Relaxed structures from a DFT study of these cases:
- S in place of one Ta atom 0.6 Å below the N-terminated ε-TaN(10-11) surface
- S in place of one Ta atom 0.9 Å below the N-terminated ε-TaN(10-11) surface
- S in place of one Ta atom 3.3 Å below the N-terminated ε-TaN(10-11) surface
- S in place of one Ta atom 3.7 Å below the N-terminated ε-TaN(10-11) surface

They can include metastable forms, forms that only their symmetry keeps from distorting, and reference structures, such as a clean host or a free molecule. Many lattices were held, and may come from another functional. Learned potentials proposed many of the starting structures, and made any amorphous part.

A slab (45 N, 1 S and 44 Ta atoms), relaxed in rev-vdW-DF2 with the first 33 atoms held:
90
Lattice="9.488 0 0 -3.4012 8.8574 0 0 0 25.2" pbc="T T F"
N 0.359 2.33 5.5
N 5.551 5.282 5.5
N 1.255 8.235 5.5
Ta 6.535 0.306 6.053
Ta 2.239 3.258 6.053
Ta -2.057 6.211 6.053
Ta 0.359 0.523 6.462
N 7.238 2.316 6.462
Ta 5.551 3.475 6.462
N 2.942 5.268 6.462
Ta 1.254 6.428 6.462
N -1.355 8.221 6.462
Ta 3.671 0.74 6.87
Ta -0.625 3.692 6.87
Ta 4.566 6.645 6.87
N 3.864 2.828 7.423
N -0.433 5.78 7.423
N 4.759 8.732 7.423
N 5.551 0.68 7.949
N 1.254 3.633 7.949
N 6.446 6.585 7.949
Ta 7.431 1.608 8.502
Ta 3.134 4.561 8.502
Ta -1.162 7.513 8.502
N 2.942 0.666 8.91
Ta 1.254 1.825 8.91
N -1.355 3.619 8.91
Ta 6.446 4.778 8.91
N 3.837 6.571 8.91
Ta 2.15 7.73 8.91
Ta 4.566 2.043 9.318
Ta 0.27 4.995 9.318
Ta 5.462 7.948 9.318
N -0.433 1.182 9.873
N 4.766 4.128 9.882
N 0.467 7.082 9.875
N 6.443 1.986 10.409
N 2.15 4.929 10.401
N -2.146 7.883 10.4
Ta -0.263 8.818 10.949
Ta 8.323 2.919 10.959
Ta 4.037 5.862 10.952
Ta 6.447 0.175 11.349
N 3.841 1.971 11.368
Ta 2.151 3.122 11.354
N -0.461 4.926 11.366
Ta -2.147 6.079 11.36
N 4.731 7.878 11.352
Ta 0.273 0.396 11.763
Ta 5.469 3.359 11.808
Ta 1.167 6.295 11.773
N 0.467 2.485 12.319
N 5.671 5.434 12.344
N 1.365 8.387 12.313
N 2.157 0.325 12.837
N 3.047 6.221 12.833
N 7.343 3.302 12.872
Ta 4.031 1.259 13.42
Ta -0.27 4.21 13.432
Ta 4.938 7.173 13.395
N 9.039 0.309 13.798
Ta 7.363 1.479 13.797
N 4.734 3.284 13.836
Ta 3.03 4.414 13.795
N 0.428 6.214 13.81
Ta -1.256 7.381 13.808
Ta 1.167 1.675 14.214
Ta 2.078 7.589 14.206
Ta 6.374 4.714 14.349
N 5.67 0.829 14.741
N 6.527 6.765 14.715
N 1.342 3.776 14.759
N 3.039 1.588 15.291
N -1.219 4.515 15.319
N 3.98 7.49 15.3
Ta 4.904 2.629 15.911
Ta 0.597 5.601 15.891
Ta 5.942 8.46 15.862
N 0.424 1.64 16.239
Ta 8.169 2.678 16.178
N 5.398 4.558 16.225
Ta 3.78 5.617 16.201
N 1.428 7.565 16.232
Ta -0.364 8.574 16.233
Ta 6.4 0.124 16.534
Ta 2.046 3.045 16.555
N 6.514 2.017 17.104
N 2.132 4.929 17.147
N -2.054 7.928 17.137
S -0.998 6.699 17.782

A slab (45 N, 1 S and 44 Ta atoms), relaxed in rev-vdW-DF2 with the first 33 atoms held:
90
Lattice="9.488 0 0 -3.4012 8.8574 0 0 0 25.2" pbc="T T F"
N 0.359 2.33 5.5
N 5.551 5.282 5.5
N 1.255 8.235 5.5
Ta 6.535 0.306 6.053
Ta 2.239 3.258 6.053
Ta -2.057 6.211 6.053
Ta 0.359 0.523 6.462
N 7.238 2.316 6.462
Ta 5.551 3.475 6.462
N 2.942 5.268 6.462
Ta 1.254 6.428 6.462
N -1.355 8.221 6.462
Ta 3.671 0.74 6.87
Ta -0.625 3.692 6.87
Ta 4.566 6.645 6.87
N 3.864 2.828 7.423
N -0.433 5.78 7.423
N 4.759 8.732 7.423
N 5.551 0.68 7.949
N 1.254 3.633 7.949
N 6.446 6.585 7.949
Ta 7.431 1.608 8.502
Ta 3.134 4.561 8.502
Ta -1.162 7.513 8.502
N 2.942 0.666 8.91
Ta 1.254 1.825 8.91
N -1.355 3.619 8.91
Ta 6.446 4.778 8.91
N 3.837 6.571 8.91
Ta 2.15 7.73 8.91
Ta 4.566 2.043 9.318
Ta 0.27 4.995 9.318
Ta 5.462 7.948 9.318
N -0.432 1.181 9.871
N 4.765 4.13 9.882
N 0.468 7.081 9.875
N 6.445 1.985 10.408
N 2.15 4.93 10.403
N -2.144 7.882 10.4
Ta 8.326 2.921 10.954
Ta 4.036 5.866 10.956
Ta -0.261 8.816 10.951
Ta 2.158 3.122 11.349
Ta 6.444 0.177 11.36
N 3.845 1.967 11.367
N -0.46 4.926 11.362
Ta -2.147 6.078 11.361
N 4.728 7.88 11.355
Ta 0.272 0.394 11.761
Ta 5.473 3.359 11.803
Ta 1.166 6.295 11.779
N 0.469 2.485 12.304
N 5.67 5.44 12.344
N 1.362 8.38 12.325
N 2.154 0.317 12.834
N 3.045 6.224 12.839
N 7.346 3.289 12.868
Ta 4.025 1.254 13.42
Ta -0.257 4.208 13.422
Ta 4.929 7.184 13.405
N 9.025 0.327 13.783
Ta 7.332 1.464 13.786
N 4.749 3.271 13.824
Ta 3.052 4.414 13.795
N 0.435 6.204 13.835
Ta -1.26 7.377 13.811
Ta 1.157 1.689 14.191
Ta 2.055 7.569 14.23
Ta 6.399 4.709 14.335
N 6.522 6.774 14.699
N 5.658 0.797 14.755
N 1.375 3.777 14.774
N 3.024 1.6 15.291
N -1.212 4.541 15.288
N 3.967 7.493 15.32
Ta 4.945 2.578 15.896
Ta 0.686 5.5 15.924
Ta 6.013 8.474 15.899
N 0.392 1.654 16.164
N 5.501 4.48 16.21
Ta 3.923 5.604 16.152
Ta -0.385 8.618 16.237
Ta 8.187 2.746 16.275
N 1.323 7.489 16.287
Ta 6.355 0.109 16.566
Ta 2.006 3.005 16.613
N 6.53 1.971 17.135
N 2.34 4.933 17.053
N -1.996 8.057 17.091
S -0.021 4 17.973

A slab (45 N, 1 S and 44 Ta atoms), relaxed in rev-vdW-DF2 with the first 33 atoms held:
90
Lattice="9.488 0 0 -3.4012 8.8574 0 0 0 25.2" pbc="T T F"
N 0.359 2.33 5.5
N 5.551 5.282 5.5
N 1.255 8.235 5.5
Ta 6.535 0.306 6.053
Ta 2.239 3.258 6.053
Ta -2.057 6.211 6.053
Ta 0.359 0.523 6.462
N 7.238 2.316 6.462
Ta 5.551 3.475 6.462
N 2.942 5.268 6.462
Ta 1.254 6.428 6.462
N -1.355 8.221 6.462
Ta 3.671 0.74 6.87
Ta -0.625 3.692 6.87
Ta 4.566 6.645 6.87
N 3.864 2.828 7.423
N -0.433 5.78 7.423
N 4.759 8.732 7.423
N 5.551 0.68 7.949
N 1.254 3.633 7.949
N 6.446 6.585 7.949
Ta 7.431 1.608 8.502
Ta 3.134 4.561 8.502
Ta -1.162 7.513 8.502
N 2.942 0.666 8.91
Ta 1.254 1.825 8.91
N -1.355 3.619 8.91
Ta 6.446 4.778 8.91
N 3.837 6.571 8.91
Ta 2.15 7.73 8.91
Ta 4.566 2.043 9.318
Ta 0.27 4.995 9.318
Ta 5.462 7.948 9.318
N -0.43 1.18 9.875
N 4.763 4.132 9.877
N 0.468 7.084 9.881
N 6.443 1.982 10.406
N 2.151 4.932 10.409
N -2.141 7.887 10.405
Ta 4.033 5.869 10.95
Ta 8.325 2.919 10.95
Ta -0.263 8.823 10.954
Ta 6.443 0.172 11.351
N 3.836 1.972 11.37
Ta 2.153 3.125 11.355
N -0.452 4.921 11.371
Ta -2.128 6.092 11.385
N 4.733 7.881 11.36
Ta 0.283 0.401 11.765
Ta 5.46 3.352 11.778
Ta 1.168 6.295 11.785
N 0.472 2.489 12.316
N 5.66 5.44 12.322
N 1.362 8.384 12.312
N 7.34 3.284 12.848
N 3.059 6.229 12.847
N 2.164 0.32 12.88
Ta 4.05 1.246 13.42
Ta -0.265 4.21 13.428
Ta 4.959 7.18 13.401
N 9.034 0.329 13.766
Ta 7.341 1.472 13.797
N 4.734 3.272 13.831
Ta 3.034 4.432 13.839
N 0.448 6.217 13.841
Ta -1.236 7.371 13.804
Ta 1.129 1.694 14.233
Ta 6.355 4.667 14.224
Ta 2.085 7.574 14.224
N 5.644 0.819 14.752
N 1.318 3.779 14.785
N 6.565 6.758 14.774
N 3.069 1.609 15.333
N -1.273 4.52 15.283
N 3.993 7.533 15.26
Ta 4.948 2.691 15.902
Ta 0.625 5.628 15.934
Ta 5.817 8.574 15.948
Ta 8.158 2.687 16.202
Ta 3.735 5.681 16.228
N 0.409 1.635 16.271
N 5.569 4.702 16.294
N 1.659 7.359 16.353
Ta 6.35 0.091 16.513
Ta 2.068 3.089 16.577
Ta -2.3 6.045 16.59
S 3.37 0.973 16.965
N 6.514 2.027 17.117
N 2.18 4.919 17.232
N 6.408 7.55 17.472

A slab (45 N, 1 S and 44 Ta atoms), relaxed in rev-vdW-DF2 with the first 33 atoms held:
90
Lattice="9.488 0 0 -3.4012 8.8574 0 0 0 25.2" pbc="T T F"
N 0.359 2.33 5.5
N 5.551 5.282 5.5
N 1.255 8.235 5.5
Ta 6.535 0.306 6.053
Ta 2.239 3.258 6.053
Ta -2.057 6.211 6.053
Ta 0.359 0.523 6.462
N 7.238 2.316 6.462
Ta 5.551 3.475 6.462
N 2.942 5.268 6.462
Ta 1.254 6.428 6.462
N -1.355 8.221 6.462
Ta 3.671 0.74 6.87
Ta -0.625 3.692 6.87
Ta 4.566 6.645 6.87
N 3.864 2.828 7.423
N -0.433 5.78 7.423
N 4.759 8.732 7.423
N 5.551 0.68 7.949
N 1.254 3.633 7.949
N 6.446 6.585 7.949
Ta 7.431 1.608 8.502
Ta 3.134 4.561 8.502
Ta -1.162 7.513 8.502
N 2.942 0.666 8.91
Ta 1.254 1.825 8.91
N -1.355 3.619 8.91
Ta 6.446 4.778 8.91
N 3.837 6.571 8.91
Ta 2.15 7.73 8.91
Ta 4.566 2.043 9.318
Ta 0.27 4.995 9.318
Ta 5.462 7.948 9.318
N -0.428 1.177 9.878
N 4.763 4.134 9.876
N 0.466 7.083 9.881
N 6.446 1.981 10.401
N 2.148 4.933 10.406
N -2.146 7.888 10.408
Ta 8.331 2.914 10.948
Ta 4.029 5.867 10.952
Ta -0.267 8.824 10.953
Ta 6.447 0.174 11.353
N 3.836 1.975 11.364
Ta 2.149 3.128 11.359
N -0.457 4.923 11.374
Ta -2.133 6.094 11.376
N 4.731 7.875 11.37
Ta 0.272 0.394 11.779
Ta 5.47 3.352 11.765
Ta 1.162 6.296 11.779
N 0.471 2.48 12.331
N 5.663 5.445 12.319
N 1.36 8.388 12.309
N 7.353 3.283 12.838
N 3.052 6.229 12.847
N 2.158 0.333 12.875
Ta 4.029 1.28 13.415
Ta -0.263 4.206 13.422
Ta 4.93 7.162 13.423
N 9.021 0.303 13.797
Ta 7.34 1.47 13.807
N 4.753 3.284 13.785
Ta 3.047 4.422 13.812
N 0.44 6.219 13.833
Ta -1.228 7.415 13.854
Ta 1.153 1.679 14.247
Ta 6.38 4.65 14.207
Ta 2.063 7.59 14.198
N 5.628 0.813 14.741
N 1.354 3.763 14.763
N 6.55 6.741 14.786
N 3.061 1.695 15.267
N -1.235 4.537 15.322
N 3.892 7.487 15.316
Ta 4.913 2.656 15.824
Ta 0.693 5.497 15.889
Ta 5.685 8.571 15.961
Ta 8.138 2.681 16.227
N 0.393 1.616 16.311
N 5.612 4.599 16.28
Ta 3.852 5.628 16.253
N 1.334 7.504 16.289
S -0.422 7.807 16.348
Ta 6.327 0.161 16.546
Ta 2.092 3.013 16.527
Ta 7.093 5.98 16.602
N 6.449 2.02 17.142
N 2.234 4.939 17.142
N 6.054 7.352 17.452

A slab (45 N, 1 S and 44 Ta atoms), relaxed in rev-vdW-DF2 with the first 33 atoms held:
90
Lattice="9.488 0 0 -3.4012 8.8574 0 0 0 25.2" pbc="T T F"
N 0.359 2.33 5.5
N 5.551 5.282 5.5
N 1.255 8.235 5.5
Ta 6.535 0.306 6.053
Ta 2.239 3.258 6.053
Ta -2.057 6.211 6.053
Ta 0.359 0.523 6.462
N 7.238 2.316 6.462
Ta 5.551 3.475 6.462
N 2.942 5.268 6.462
Ta 1.254 6.428 6.462
N -1.355 8.221 6.462
Ta 3.671 0.74 6.87
Ta -0.625 3.692 6.87
Ta 4.566 6.645 6.87
N 3.864 2.828 7.423
N -0.433 5.78 7.423
N 4.759 8.732 7.423
N 5.551 0.68 7.949
N 1.254 3.633 7.949
N 6.446 6.585 7.949
Ta 7.431 1.608 8.502
Ta 3.134 4.561 8.502
Ta -1.162 7.513 8.502
N 2.942 0.666 8.91
Ta 1.254 1.825 8.91
N -1.355 3.619 8.91
Ta 6.446 4.778 8.91
N 3.837 6.571 8.91
Ta 2.15 7.73 8.91
Ta 4.566 2.043 9.318
Ta 0.27 4.995 9.318
Ta 5.462 7.948 9.318
N -0.429 1.18 9.876
N 4.763 4.132 9.875
N 0.468 7.083 9.88
N 6.445 1.979 10.407
N 2.15 4.933 10.406
N -2.142 7.89 10.406
Ta 4.033 5.871 10.948
Ta 8.329 2.918 10.951
Ta -0.265 8.823 10.954
Ta 6.439 0.17 11.357
N 3.836 1.973 11.368
Ta 2.152 3.128 11.357
N -0.448 4.92 11.374
Ta -2.123 6.094 11.384
N 4.732 7.882 11.36
Ta 0.281 0.401 11.769
Ta 5.466 3.353 11.771
Ta 1.166 6.295 11.784
N 0.473 2.487 12.326
N 5.667 5.443 12.317
N 1.351 8.381 12.311
N 7.346 3.275 12.849
N 3.056 6.231 12.84
N 2.159 0.321 12.876
Ta 4.023 1.265 13.427
Ta -0.263 4.204 13.431
Ta 4.953 7.177 13.398
N 9.031 0.329 13.773
Ta 7.332 1.465 13.807
N 4.743 3.292 13.802
Ta 3.036 4.435 13.822
Ta -1.249 7.372 13.815
N 0.438 6.214 13.852
Ta 1.154 1.693 14.243
Ta 6.367 4.662 14.209
Ta 2.063 7.573 14.217
N 5.623 0.808 14.743
N 1.337 3.791 14.8
N 6.568 6.748 14.767
N 3.968 7.53 15.236
N 3.065 1.679 15.283
N -1.275 4.517 15.256
Ta 4.909 2.651 15.845
Ta 5.78 8.585 15.935
Ta 0.667 5.572 15.961
N 5.549 4.639 16.245
Ta 3.766 5.683 16.219
N 0.395 1.654 16.329
Ta 8.117 2.709 16.302
N 1.592 7.387 16.361
Ta 6.347 0.074 16.506
Ta 2.11 2.995 16.535
Ta 7.087 5.922 16.685
N 6.403 1.98 17.14
N 2.237 4.872 17.162
N 6.176 7.417 17.44
S -0.781 4.711 18.03

A slab (45 N, 1 S and 44 Ta atoms), relaxed in rev-vdW-DF2 with the first 33 atoms held:
90
Lattice="9.488 0 0 -3.4012 8.8574 0 0 0 25.2" pbc="T T F"
N 0.359 2.33 5.5
N 5.551 5.282 5.5
N 1.255 8.235 5.5
Ta 6.535 0.306 6.053
Ta 2.239 3.258 6.053
Ta -2.057 6.211 6.053
Ta 0.359 0.523 6.462
N 7.238 2.316 6.462
Ta 5.551 3.475 6.462
N 2.942 5.268 6.462
Ta 1.254 6.428 6.462
N -1.355 8.221 6.462
Ta 3.671 0.74 6.87
Ta -0.625 3.692 6.87
Ta 4.566 6.645 6.87
N 3.864 2.828 7.423
N -0.433 5.78 7.423
N 4.759 8.732 7.423
N 5.551 0.68 7.949
N 1.254 3.633 7.949
N 6.446 6.585 7.949
Ta 7.431 1.608 8.502
Ta 3.134 4.561 8.502
Ta -1.162 7.513 8.502
N 2.942 0.666 8.91
Ta 1.254 1.825 8.91
N -1.355 3.619 8.91
Ta 6.446 4.778 8.91
N 3.837 6.571 8.91
Ta 2.15 7.73 8.91
Ta 4.566 2.043 9.318
Ta 0.27 4.995 9.318
Ta 5.462 7.948 9.318
N -0.431 1.181 9.875
N 4.763 4.131 9.874
N 0.465 7.077 9.868
N 6.445 1.974 10.404
N 2.15 4.919 10.405
N -2.146 7.882 10.421
Ta 4.035 5.865 10.95
Ta -0.265 8.823 10.944
Ta 8.321 2.922 10.953
Ta -2.154 6.072 11.342
Ta 6.441 0.167 11.362
N 3.854 1.984 11.352
Ta 2.144 3.11 11.361
N -0.468 4.932 11.386
N 4.728 7.873 11.356
Ta 0.264 0.407 11.774
Ta 5.468 3.354 11.77
Ta 1.173 6.288 11.773
N 0.441 2.497 12.323
N 5.667 5.443 12.33
N 1.343 8.383 12.328
N 2.149 0.46 12.785
N 3.06 6.235 12.835
N 7.332 3.276 12.85
Ta 4.019 1.291 13.385
Ta -0.268 4.199 13.437
Ta 4.917 7.163 13.426
N 9.047 0.294 13.822
Ta 7.348 1.461 13.8
N 4.712 3.255 13.807
Ta 3.031 4.425 13.802
N 0.552 6.104 13.822
Ta 1.159 1.686 14.204
Ta 6.317 4.62 14.245
Ta 2.048 7.573 14.219
S -0.865 7.72 14.308
N 5.628 0.812 14.741
N 1.355 3.747 14.774
N 6.377 6.668 14.876
N 3.03 1.59 15.288
N -1.277 4.568 15.31
N 3.879 7.503 15.271
Ta 4.93 2.605 15.893
Ta 0.681 5.569 15.892
Ta 5.787 8.525 15.909
Ta 8.169 2.687 16.214
Ta 3.874 5.642 16.218
N 0.431 1.63 16.284
N 5.578 4.553 16.317
N 1.347 7.556 16.343
Ta -0.427 8.611 16.353
Ta -2.297 5.999 16.527
Ta 6.358 0.108 16.55
Ta 2.055 3.043 16.57
N 6.52 2.012 17.111
N 2.236 4.951 17.124
N -2.128 7.908 17.132

A slab (45 N, 1 S and 44 Ta atoms), relaxed in rev-vdW-DF2 with the first 33 atoms held:
90
Lattice="9.488 0 0 -3.4012 8.8574 0 0 0 25.2" pbc="T T F"
N 0.359 2.33 5.5
N 5.551 5.282 5.5
N 1.255 8.235 5.5
Ta 6.535 0.306 6.053
Ta 2.239 3.258 6.053
Ta -2.057 6.211 6.053
Ta 0.359 0.523 6.462
N 7.238 2.316 6.462
Ta 5.551 3.475 6.462
N 2.942 5.268 6.462
Ta 1.254 6.428 6.462
N -1.355 8.221 6.462
Ta 3.671 0.74 6.87
Ta -0.625 3.692 6.87
Ta 4.566 6.645 6.87
N 3.864 2.828 7.423
N -0.433 5.78 7.423
N 4.759 8.732 7.423
N 5.551 0.68 7.949
N 1.254 3.633 7.949
N 6.446 6.585 7.949
Ta 7.431 1.608 8.502
Ta 3.134 4.561 8.502
Ta -1.162 7.513 8.502
N 2.942 0.666 8.91
Ta 1.254 1.825 8.91
N -1.355 3.619 8.91
Ta 6.446 4.778 8.91
N 3.837 6.571 8.91
Ta 2.15 7.73 8.91
Ta 4.566 2.043 9.318
Ta 0.27 4.995 9.318
Ta 5.462 7.948 9.318
N -0.435 1.184 9.877
N 4.764 4.129 9.876
N 0.464 7.081 9.896
N 6.443 1.976 10.411
N 2.154 4.925 10.408
N -2.148 7.906 10.388
Ta -0.254 8.842 10.918
Ta 8.317 2.923 10.96
Ta 4.044 5.867 10.952
Ta -2.152 6.066 11.339
Ta 6.445 0.166 11.368
N 3.842 1.971 11.365
Ta 2.15 3.118 11.365
N -0.448 4.933 11.386
N 4.748 7.877 11.386
Ta 0.253 0.424 11.755
Ta 5.463 3.35 11.783
Ta 1.217 6.273 11.792
N 0.452 2.487 12.326
N 5.664 5.446 12.345
N 1.341 8.376 12.32
N 2.137 0.322 12.81
N 3.081 6.23 12.848
N 7.337 3.283 12.858
S -1.44 7.415 13.204
Ta 4.044 1.261 13.417
Ta -0.256 4.22 13.439
Ta 4.904 7.167 13.46
N 9.036 0.3 13.814
Ta 7.348 1.469 13.81
N 4.724 3.258 13.825
Ta 3.043 4.421 13.823
N 0.544 6.132 13.809
Ta 1.136 1.695 14.244
Ta 2.054 7.594 14.223
Ta 6.336 4.636 14.254
N 5.65 0.834 14.77
N 1.362 3.75 14.786
N 6.401 6.677 14.893
N 3.017 1.529 15.295
N -1.264 4.57 15.304
N 3.901 7.502 15.303
Ta 4.933 2.603 15.912
Ta 0.687 5.588 15.867
Ta 5.828 8.555 15.916
Ta 8.167 2.706 16.226
Ta 3.899 5.636 16.235
N 0.424 1.67 16.304
N 5.599 4.544 16.32
N 1.315 7.584 16.266
Ta -0.39 8.631 16.331
Ta -2.262 6.021 16.542
Ta 6.378 0.118 16.559
Ta 2.095 3.045 16.578
N 6.537 2.011 17.129
N 2.233 4.966 17.104
N -2.079 7.934 17.097

A slab (45 N, 1 S and 44 Ta atoms), relaxed in rev-vdW-DF2 with the first 33 atoms held:
90
Lattice="9.488 0 0 -3.4012 8.8574 0 0 0 25.2" pbc="T T F"
N 0.359 2.33 5.5
N 5.551 5.282 5.5
N 1.255 8.235 5.5
Ta 6.535 0.306 6.053
Ta 2.239 3.258 6.053
Ta -2.057 6.211 6.053
Ta 0.359 0.523 6.462
N 7.238 2.316 6.462
Ta 5.551 3.475 6.462
N 2.942 5.268 6.462
Ta 1.254 6.428 6.462
N -1.355 8.221 6.462
Ta 3.671 0.74 6.87
Ta -0.625 3.692 6.87
Ta 4.566 6.645 6.87
N 3.864 2.828 7.423
N -0.433 5.78 7.423
N 4.759 8.732 7.423
N 5.551 0.68 7.949
N 1.254 3.633 7.949
N 6.446 6.585 7.949
Ta 7.431 1.608 8.502
Ta 3.134 4.561 8.502
Ta -1.162 7.513 8.502
N 2.942 0.666 8.91
Ta 1.254 1.825 8.91
N -1.355 3.619 8.91
Ta 6.446 4.778 8.91
N 3.837 6.571 8.91
Ta 2.15 7.73 8.91
Ta 4.566 2.043 9.318
Ta 0.27 4.995 9.318
Ta 5.462 7.948 9.318
N -0.431 1.178 9.883
N 4.756 4.155 9.851
N 0.464 7.069 9.884
N 6.44 1.98 10.394
N 2.16 4.918 10.386
N -2.139 7.884 10.408
Ta 8.305 2.904 10.975
Ta 4.041 5.888 10.96
Ta -0.252 8.828 11.014
N 3.742 2.039 11.195
Ta 6.4 0.107 11.332
Ta 2.125 3.123 11.354
N -0.46 4.891 11.377
Ta -2.125 6.085 11.363
N 4.735 7.877 11.385
Ta 0.265 0.385 11.801
Ta 5.435 3.454 11.76
Ta 1.183 6.22 11.785
N 1.337 8.165 12.282
N 0.469 2.46 12.36
N 5.686 5.496 12.352
N 2.125 0.334 12.831
S 5.262 1.468 12.936
N 7.368 3.304 12.893
N 3.077 6.243 12.883
Ta -0.243 4.184 13.458
Ta 4.946 7.189 13.455
N 0.469 6.192 13.847
Ta -1.192 7.413 13.815
N 9.073 0.324 13.865
N 4.769 3.472 13.939
Ta 3.08 4.46 13.855
Ta 7.4 1.498 13.969
Ta 1.266 1.633 14.249
Ta 6.419 4.69 14.251
Ta 2.078 7.611 14.271
N 1.393 3.739 14.796
N 6.611 6.771 14.78
N 5.796 0.727 15.075
N -1.207 4.548 15.359
N 3.986 7.478 15.374
N 3.101 1.627 15.558
Ta 5.016 2.633 15.895
Ta 0.684 5.589 15.923
Ta 5.911 8.545 15.937
Ta -0.366 8.588 16.239
N 0.45 1.674 16.337
Ta 8.21 2.709 16.327
N 5.681 4.642 16.318
Ta 3.911 5.635 16.286
N 1.361 7.553 16.336
Ta 2.056 3.078 16.607
Ta -2.168 6.052 16.587
Ta 6.48 0.047 16.741
N 6.551 1.991 17.212
N 2.25 4.986 17.166
N -2.012 7.938 17.168

A slab (45 N, 1 S and 44 Ta atoms), relaxed in rev-vdW-DF2 with the first 33 atoms held:
90
Lattice="9.488 0 0 -3.4012 8.8574 0 0 0 25.2" pbc="T T F"
N 0.359 2.33 5.5
N 5.551 5.282 5.5
N 1.255 8.235 5.5
Ta 6.535 0.306 6.053
Ta 2.239 3.258 6.053
Ta -2.057 6.211 6.053
Ta 0.359 0.523 6.462
N 7.238 2.316 6.462
Ta 5.551 3.475 6.462
N 2.942 5.268 6.462
Ta 1.254 6.428 6.462
N -1.355 8.221 6.462
Ta 3.671 0.74 6.87
Ta -0.625 3.692 6.87
Ta 4.566 6.645 6.87
N 3.864 2.828 7.423
N -0.433 5.78 7.423
N 4.759 8.732 7.423
N 5.551 0.68 7.949
N 1.254 3.633 7.949
N 6.446 6.585 7.949
Ta 7.431 1.608 8.502
Ta 3.134 4.561 8.502
Ta -1.162 7.513 8.502
N 2.942 0.666 8.91
Ta 1.254 1.825 8.91
N -1.355 3.619 8.91
Ta 6.446 4.778 8.91
N 3.837 6.571 8.91
Ta 2.15 7.73 8.91
Ta 4.566 2.043 9.318
Ta 0.27 4.995 9.318
Ta 5.462 7.948 9.318
N -0.432 1.177 9.877
N 4.764 4.135 9.875
N 0.468 7.078 9.874
N 6.44 1.976 10.415
N 2.152 4.923 10.395
N -2.145 7.891 10.411
Ta 8.321 2.912 10.953
Ta 4.033 5.865 10.95
Ta -0.24 8.818 10.976
N 3.835 1.98 11.281
Ta 2.159 3.117 11.323
Ta 6.417 0.168 11.378
N -0.464 4.916 11.367
Ta -2.144 6.084 11.367
N 4.716 7.878 11.367
Ta 0.251 0.396 11.782
Ta 5.441 3.335 11.792
Ta 1.172 6.286 11.774
N 0.473 2.479 12.329
N 5.655 5.447 12.325
N 1.35 8.321 12.288
N 7.337 3.283 12.848
N 2.15 0.319 12.907
N 3.046 6.239 12.859
Ta -0.263 4.206 13.423
Ta 4.906 7.173 13.426
S 3.365 1.56 13.539
N 8.982 0.308 13.832
Ta 7.31 1.477 13.829
N 4.787 3.325 13.838
Ta 3.084 4.441 13.825
N 0.443 6.209 13.83
Ta -1.248 7.345 13.847
Ta 6.366 4.657 14.226
Ta 2.027 7.654 14.202
Ta 1.01 1.671 14.299
N 5.672 0.817 14.828
N 1.361 3.779 14.766
N 6.534 6.737 14.773
N 3.013 1.544 15.268
N -1.252 4.544 15.31
N 3.909 7.5 15.303
Ta 4.95 2.609 15.87
Ta 0.655 5.583 15.902
Ta 5.818 8.509 15.929
Ta 3.893 5.66 16.235
N 0.406 1.675 16.335
Ta 8.143 2.698 16.255
N 5.624 4.609 16.29
N 1.309 7.561 16.279
Ta -0.438 8.561 16.271
Ta 6.351 0.104 16.59
Ta 2.066 3.088 16.57
Ta -2.234 6.018 16.571
N 6.499 2.015 17.139
N 2.244 4.966 17.133
N -2.098 7.908 17.162

A slab (45 N, 1 S and 44 Ta atoms), relaxed in rev-vdW-DF2 with the first 33 atoms held:
90
Lattice="9.488 0 0 -3.4012 8.8574 0 0 0 25.2" pbc="T T F"
N 0.359 2.33 5.5
N 5.551 5.282 5.5
N 1.255 8.235 5.5
Ta 6.535 0.306 6.053
Ta 2.239 3.258 6.053
Ta -2.057 6.211 6.053
Ta 0.359 0.523 6.462
N 7.238 2.316 6.462
Ta 5.551 3.475 6.462
N 2.942 5.268 6.462
Ta 1.254 6.428 6.462
N -1.355 8.221 6.462
Ta 3.671 0.74 6.87
Ta -0.625 3.692 6.87
Ta 4.566 6.645 6.87
N 3.864 2.828 7.423
N -0.433 5.78 7.423
N 4.759 8.732 7.423
N 5.551 0.68 7.949
N 1.254 3.633 7.949
N 6.446 6.585 7.949
Ta 7.431 1.608 8.502
Ta 3.134 4.561 8.502
Ta -1.162 7.513 8.502
N 2.942 0.666 8.91
Ta 1.254 1.825 8.91
N -1.355 3.619 8.91
Ta 6.446 4.778 8.91
N 3.837 6.571 8.91
Ta 2.15 7.73 8.91
Ta 4.566 2.043 9.318
Ta 0.27 4.995 9.318
Ta 5.462 7.948 9.318
N -0.444 1.183 9.856
N 4.768 4.13 9.878
N 0.47 7.09 9.885
N 6.437 1.975 10.416
N 2.159 4.915 10.4
N -2.15 7.882 10.396
Ta 8.317 2.923 10.939
Ta 4.038 5.852 10.954
Ta -0.246 8.851 11.024
N 3.86 1.97 11.318
Ta 2.186 3.097 11.347
Ta 6.404 0.167 11.377
N -0.448 4.928 11.36
Ta -2.132 6.082 11.357
N 4.694 7.864 11.355
Ta 0.217 0.376 11.738
Ta 5.434 3.313 11.813
Ta 1.196 6.291 11.782
N 0.457 2.492 12.272
N 5.678 5.439 12.316
N 1.36 8.327 12.337
N 1.999 0.277 12.751
N 7.363 3.298 12.828
N 3.075 6.217 12.871
Ta -0.226 4.229 13.404
Ta 4.944 7.153 13.416
N 9.01 0.296 13.79
Ta 7.373 1.492 13.812
Ta 3.139 4.401 13.817
N 0.479 6.244 13.836
Ta -1.221 7.405 13.77
N 4.877 3.328 13.854
Ta 1.087 1.688 14.123
Ta 6.427 4.671 14.211
Ta 2.102 7.64 14.218
S 3.352 1.348 14.713
N 1.397 3.765 14.729
N 6.612 6.754 14.759
N 5.838 0.774 14.879
N -1.175 4.557 15.318
N 3.998 7.463 15.305
Ta 5.101 2.586 15.855
Ta 0.746 5.562 15.886
Ta 5.933 8.517 15.886
N 0.51 1.643 16.24
Ta 8.269 2.678 16.206
Ta 3.926 5.623 16.229
N 5.688 4.611 16.285
N 1.417 7.571 16.34
Ta 2.224 2.885 16.535
Ta -0.314 8.631 16.511
Ta 6.53 0.054 16.607
Ta -2.17 6.023 16.562
N 2.313 4.844 17.093
N 6.685 1.958 17.151
N -2.052 7.894 17.188
N 3.523 1.609 17.353
